Simulation summary

At the rev-vdW-DF2//r²SCAN+rVV10 level, the reaction GeH4(g) → GeH3* + H* (dissociative adsorption) at the two atoms of one dimer (bare Si and bare Si) on clean strained-Si (001) surface (2×1, +1.5% in-plane strain) (2.44 nm² simulation cell) (remark: not checked against measurements) shows an adsorption energy of the reactant before it reacts (negative values mean binding) of -0.44 eV and an energy of reaction, from isolated reactants to product of -2.17 eV.